DFT results

We ran ωB97X-D3(BJ) on the transition state of the gas-phase protolysis Ta(NH2)I4 + NH3 → Ta(NH2)2I3 + HI (singlet path, step 2 of 2) and found that its H–I distance (bond formed in the reaction) is 1.78 angstrom and its Mayer bond order for the hydrogen–iodine bond established in the course of the reaction is 0.72.
We ran ωB97X-D3(BJ) on the gas-phase adduct of Ta(OH)₃I₂ with H₂O preceding protonolysis to Ta(OH)₄I and HI (singlet) and found that its H–I distance (bond formed in the reaction) is 2.68 angstrom and its Mayer bond order for the hydrogen–iodine bond established in the course of the reaction is 0.04.
We ran ωB97X-D3(BJ) on the transition state of the gas-phase protolysis Ti(OH)2I2 + H2O → Ti(OH)3I + HI (singlet path) and found that its incipient H–I bond distance is 1.83 angstrom and its Mayer bond order of the forming H-I bond is 0.64.
We ran ωB97X-D3(BJ) on the transition state of the gas-phase protolysis MoO2I2 + HN(CH3)2 → MoO2(N(CH3)2)I + HI (singlet path) and found that its incipient H–I bond distance is 1.89 angstrom and its Mayer bond order of the forming H-I bond is 0.69.